cubic pyrochlore calcium pyrotantalate, -4.5% [111] uniaxial strain by r²SCAN -> computed E$_{g}$^dir 2.679 eV
Cd$_{3}$Mg$_{2}$S$_{4}$Se (R3m, #160) by r²SCAN -> orientationally averaged effective hole mass (harmonic average) 0.470 m₀
Sn$_{2}$Si$_{2}$CGe$_{3}$ (Amm2, #38), [001] axis strained by -4.5%, remaining dimensions unchanged by HSE -> strain energy E$_{s}$ 18.33 meV atom⁻¹, applied uniaxial stress (σ > 0 for tension) -6.019 GPa
CdHgZn$_{4}$S$_{4}$Se$_{2}$ (Cm, #8) by r²SCAN -> highest Γ-point phonon frequency of the simulation cell 311.6 cm⁻¹, E$_{mix}$ (ref. HgZn$_{2}$S$_{2}$Se and CdZn$_{2}$S$_{2}$Se, both Imm2) -0.263 meV atom⁻¹